Computed values

With HSE06, we obtain for V_N near the Si3N4/GaN(1-100) interface (depth 1.6 Å in GaN from interface 2, 4 Ga nearest neighbours) (remark: one site in one model; shallow levels aren't counted) a stable charge with the Fermi level at the VBM of GaN of 3 e and a stable charge with the Fermi level at the CBM of GaN of -1 e.